Computed values

## monoclinic HfO2 (P21/c), Si_Hf–Cu_i, lowest-energy configuration for each charge state
DD-r2SCAN results
remark: not checked against measurements
minimum principal component of the elastic dipole tensor, charge state +1, Fermi level at the valence band maximum (positive for expansion): -14.8 eV
median eigenvalue of Pij for q = +1 and EF = Ev (positive = lattice expansion): -1.1 eV
largest elastic dipole eigenvalue at charge +1, Fermi energy at the valence-band maximum (positive if the lattice expands): 10.0 eV

## 4H-SiC (P63mc), P on C's site next to a vacancy of C, in its lowest form at each charge
DD-r2SCAN results
remark: not checked against measurements
minimum principal component of the elastic dipole tensor, charge state +1, Fermi level at the valence band maximum (positive for expansion): 4.6 eV
median eigenvalue of Pij for q = +1 and EF = Ev (positive = lattice expansion): 5.1 eV
largest elastic dipole eigenvalue at charge +1, Fermi energy at the valence-band maximum (positive if the lattice expands): 31.2 eV